Simulation summary

[PBE0-D3(BJ)//ωB97X-D3(BJ)] gas-phase reaction Zr(N(CH3)2)4 + Si(OH)(NH2)3 → Zr(OSi(NH2)3)(N(CH3)2)3 + HN(CH3)2, second reactant: a molecular model of a silanol on nitride; surface modeled: silicon nitride (remark: not checked against measurements; the new group bends back onto the metal, which a surface may not allow): reaction enthalpy at 298 K = -84.8 kJ/mol
[ωB97M-V//PBE0-D3(BJ)] gas-phase reaction Sn(iPr-amd)2 + H2O → Sn(OH)(iPr-amd) + HiPr-amd, iPr-amd: N,N'-diisopropylacetamidinato (remark: not checked against measurements): reaction enthalpy at 298 K = 11.8 kJ/mol, Gibbs energy of reaction at 298 K and 1 bar = -14 kJ/mol, Gibbs energy of reaction at 500 K and 1 bar = -31 kJ/mol, Gibbs energy of reaction at 700 K and 1 bar = -48 kJ/mol
[ωB97M-V//ωB97X-D3(BJ)] exchange reaction Rh(CH₂CHCH₂)₃(g) + AlCl₃(g) → Rh(CH₂CHCH₂)₂Cl(g) + Al(CH₂CHCH₂)Cl₂(g) (remark: not checked against measurements): reaction enthalpy at 298 K = 92.9 kJ/mol, Gibbs energy of reaction at 100 °C and 1 bar = 76.2 kJ/mol, Gibbs energy of reaction at 200 °C and 1 bar = 72.4 kJ/mol, Gibbs energy of reaction at 300 °C and 1 bar = 68.9 kJ/mol, Gibbs energy of reaction at 400 °C and 1 bar = 65.4 kJ/mol
[CCSD(T)//ωB97X-D3(BJ)] gas-phase ligand exchange via proton transfer ScCl₃ + (CH₃)₂NNH₂ → Sc(CH₃N(CH₃)NH)Cl₂ + HCl (remark: the same calculation in ωB97M-V missed its lab check on transition metals' reaction enthalpies): reaction enthalpy at 298 K = 1.1 kJ/mol
[PW6B95-D3(BJ)//ωB97X-D3(BJ)] the gas-phase insertion CuCl + SiH2 → Cu(SiH2Cl) (remark: the same calculation in ωB97M-V missed its lab check on transition metals' reaction enthalpies): reaction enthalpy at 298 K = -263.1 kJ/mol
[r2SCAN-D4//ωB97X-D3(BJ)] gas-phase abstraction Ni(tmeda)Cl2 + OH → Ni(CH3N(CH3)CH2CHN(CH3)CH3)Cl2 + H2O, tmeda: tetramethylethylenediamine (remark: the same calculation in ωB97M-V missed its lab check on transition metals' reaction enthalpies; spin-contaminated): reaction enthalpy at 298 K = -150.7 kJ/mol
[rev-vdW-DF2//PBE0-D3(BJ)] gas-phase reaction Ru(C2H5)Cp(CO)2 → RuCp(CO)2 + C2H5 (remark: not checked against measurements): reaction enthalpy at 298 K = 223.9 kJ/mol
[r2SCAN-D4//ωB97X-D3(BJ)] the gas-phase ligand exchange TaI5 + AlH3 → TaHI4 + AlH2I (remark: not checked against measurements): reaction enthalpy at 298 K = -58.2 kJ/mol
[ωB97M(2)//PBE0-D3(BJ)] gas-phase reaction SiMe3Cl + HF → SiMe2FCl + CH4: reaction enthalpy at 298 K = -144.8 kJ/mol
[CCSD(T)//ωB97X-D3(BJ)] exchange reaction ScCl₃(g) + AlI₃(g) → ScCl₂I(g) + AlClI₂(g) (remark: not checked against measurements): reaction enthalpy at 298 K = 0.9 kJ/mol
[optB88-vdW//PBE0-D3(BJ)] the gas-phase reaction Mo(N(CH3)2)4 → Mo(CH3NCH2)(N(CH3)2)2 + HN(CH3)2 (remark: not checked against measurements): reaction enthalpy at 298 K = 164.0 kJ/mol
[ωB97M-V//PBE0-D3(BJ)] gas-phase reaction B(OEt)3 → B(OH)(OEt)2 + C2H4 (remark: not checked against measurements): reaction enthalpy at 298 K = 58.8 kJ/mol, Gibbs energy of reaction at 298 K and 1 bar = 8 kJ/mol, Gibbs energy of reaction at 500 K and 1 bar = -29 kJ/mol, Gibbs energy of reaction at 700 K and 1 bar = -65 kJ/mol
[ωB97M-V//PBE0-D3(BJ)] gas-phase reaction SiF3N(CH3)2 → SiF3NCH3 + CH3: reaction enthalpy at 298 K = 372.8 kJ/mol
[r2SCAN-D4//PBE0-D3(BJ)] gas-phase reaction Si(OEt)4 → Si(OH)(OEt)3 + C2H4 (remark: not checked against measurements): reaction enthalpy at 298 K = 63.0 kJ/mol
[CCSD(T)//PBE0-D3(BJ)] gas-phase reaction SeH(OiPr) → SeH(OH) + propene (remark: not checked against measurements): reaction enthalpy at 298 K = 70.9 kJ/mol
[PBE0-D3(BJ)//ωB97X-D3(BJ)] gas-phase ligand exchange NiCp2 + Al(CH3)3 → Ni(CH3)Cp + Al(CH3)2Cp (remark: not checked against measurements): reaction enthalpy at 298 K = 104.4 kJ/mol